Calculated properties

When the homogeneous gas-phase protolytic reaction between Si(CH3)2(OCH3)2 and CH3OH producing Si(CH3)(OCH3)3 and CH4 is calculated with ωB97M-V//ωB97X-D3(BJ), the reaction enthalpy at 298 K is -116.1 kJ/mol, the Gibbs energy of reaction at 100 °C and 1 bar is -108.3 kJ/mol, the Gibbs energy of reaction at 200 °C and 1 bar is -105.4 kJ/mol, the Gibbs energy of reaction at 300 °C and 1 bar is -102.3 kJ/mol and the Gibbs energy of reaction at 400 °C and 1 bar is -98.9 kJ/mol.
When the gas-phase oxidative addition Pt(CH3)2(CO) + N2H4 → Pt(CH3)2(NH2)2(CO) is calculated with ωB97M-V//ωB97X-D3(BJ) (remark: this method missed its lab check on transition metals' reaction enthalpies), the reaction enthalpy at 298 K is -48.3 kJ/mol, the Gibbs energy of reaction at 100 °C and 1 bar is 17.1 kJ/mol, the Gibbs energy of reaction at 200 °C and 1 bar is 33.9 kJ/mol, the Gibbs energy of reaction at 300 °C and 1 bar is 50.3 kJ/mol and the Gibbs energy of reaction at 400 °C and 1 bar is 66.2 kJ/mol.
We ran PBE0-D3(BJ)//ωB97X-D3(BJ) on the homogeneous gas-phase protolytic reaction between Zr(OH)F3 and H2O producing Zr(OH)2F2 and HF (remark: the same calculation in ωB97M-V missed its lab check on transition metals' reaction enthalpies) and found that its reaction enthalpy at 298 K is 46.5 kJ/mol.
When the gas-phase protolysis AlH2F + H2 → AlH3 + HF is calculated with PW6B95-D3(BJ)//ωB97X-D3(BJ), the reaction enthalpy at 298 K is 178.0 kJ/mol.
When the gas-phase reaction MoCp2 + Si(NH2)(OSiH3)3 → MoH(NHSi(OSiH3)3)Cp2 (second reactant: a molecular model of an amino group on oxide; surface modeled: silicon oxynitride) is calculated with PBE0-D3(BJ)//ωB97X-D3(BJ) (remark: not checked against measurements), the reaction enthalpy at 298 K is -89.5 kJ/mol.
We ran PW6B95-D3(BJ)//ωB97X-D3(BJ) on gas-phase ligand exchange between GaH(CH3)2 and SiH4 to form GaH2(CH3) and SiH3CH3 (remark: not checked against measurements) and found that its reaction enthalpy at 298 K is -7.7 kJ/mol.
We ran r2SCAN-D4//ωB97X-D3(BJ) on RuF5 + SiCl2 → Ru(SiCl2F)F4 (insertion, gas phase) (remark: the same calculation in ωB97M-V missed its lab check on transition metals' reaction enthalpies; a species has a lower, rearranged form) and found that its reaction enthalpy at 298 K is -410.5 kJ/mol.
We ran PBE0-D3(BJ)//ωB97X-D3(BJ) (ωB97X-V for some structures) on the gas-phase oxidative addition of CH3CH2I to RuCl4 to form Ru(C2H5)Cl4I (remark: the same calculation in ωB97M-V missed its lab check on transition metals' reaction enthalpies; a ground state's spin is unsure; spin-contaminated; a species has a lower, rearranged form; a species is a high-lying triplet, not what would really form) and found that its reaction enthalpy at 298 K is 57.3 kJ/mol.
When gas-phase ligand exchange between SiHCl3 and Ga(CH3)3 to form SiCl3CH3 and GaH(CH3)2 is calculated with CCSD(T)//ωB97X-D3(BJ) (remark: not checked against measurements), the reaction enthalpy at 298 K is -24.7 kJ/mol.
We ran CCSD(T)//ωB97X-D3(BJ) on the gas-phase oxidative addition RhCl(CO) + Cl2 → RhCl3(CO) (remark: the same calculation in ωB97M-V missed its lab check on transition metals' reaction enthalpies) and found that its reaction enthalpy at 298 K is -214.1 kJ/mol.
When the gas-phase protolysis Ga(CH3)3 + CH3SH → Ga(CH3S)(CH3)2 + CH4 is calculated with ωB97M-V//ωB97X-D3(BJ), the reaction enthalpy at 298 K is -107.4 kJ/mol, the Gibbs energy of reaction at 100 °C and 1 bar is -98.8 kJ/mol, the Gibbs energy of reaction at 200 °C and 1 bar is -96.2 kJ/mol, the Gibbs energy of reaction at 300 °C and 1 bar is -93.6 kJ/mol and the Gibbs energy of reaction at 400 °C and 1 bar is -90.8 kJ/mol.
We ran CCSD(T)//ωB97X-D3(BJ) on gas-phase ligand exchange between RuH2(O)F2 and AlH3 to form RuH3(O)F and AlH2F (remark: not checked against measurements; a species has a lower, rearranged form) and found that its reaction enthalpy at 298 K is -226.2 kJ/mol.
When the gas-phase ligand exchange NiH(tmeda)Cl + BH3 → NiH2(tmeda) + BH2Cl (tmeda: tetramethylethylenediamine) is calculated with ωB97M-V//ωB97X-D3(BJ) (remark: not checked against measurements; a ground state's spin is unsure), the reaction enthalpy at 298 K is 49.2 kJ/mol, the Gibbs energy of reaction at 100 °C and 1 bar is 51.1 kJ/mol, the Gibbs energy of reaction at 200 °C and 1 bar is 51.4 kJ/mol, the Gibbs energy of reaction at 300 °C and 1 bar is 51.8 kJ/mol and the Gibbs energy of reaction at 400 °C and 1 bar is 52.2 kJ/mol.
When the homogeneous gas-phase protolytic reaction between SiClI(CH3)2 and HI producing SiClI2CH3 and CH4 is calculated with r2SCAN-D4//ωB97X-D3(BJ), the reaction enthalpy at 298 K is -68.3 kJ/mol.
When the gas-phase protolysis Ir(CH2CHCHCH2)Cp + HCl → Ir(CH2CHCHCH2)Cl + CpH is calculated with PW6B95-D3(BJ)//ωB97X-D3(BJ) (remark: the same calculation in ωB97M-V missed its lab check on transition metals' reaction enthalpies), the reaction enthalpy at 298 K is 109.0 kJ/mol.
We ran ωB97M-V//ωB97X-D3(BJ) on RuCl4 + N2O → RuOCl4 + N2 (O transfer, gas phase) (remark: this method missed its lab check on transition metals' reaction enthalpies; a ground state's spin is unsure) and found that its reaction enthalpy at 298 K is -118.3 kJ/mol, its Gibbs energy of reaction at 100 °C and 1 bar is -112.0 kJ/mol, its Gibbs energy of reaction at 200 °C and 1 bar is -111.2 kJ/mol, its Gibbs energy of reaction at 300 °C and 1 bar is -110.6 kJ/mol and its Gibbs energy of reaction at 400 °C and 1 bar is -110.2 kJ/mol.